H(ads) on the Rh (100) facet, least strongly bound atom of the H adlayer (15.5 nm⁻², 9 per cell), lowest-energy site, other adatoms remaining on the surface
functional: rev-vdW-DF2
height h of H above the top atoms of the bare surface: 1.15 Å
d_min(H–Rh): 1.73 Å
distance from the H atom to its nearest H neighbor: 2.07 Å
distance d_H–H to the nearest neighbouring H of the overlayer: 2.07 Å
net Bader charge of H: -0.04 e